First-principles data

At the r2SCAN level, a Ge substitutional on Si in a sheet of ScSiSe3 (1-in-8 replacement) shows a substitution energy of 0.5 eV.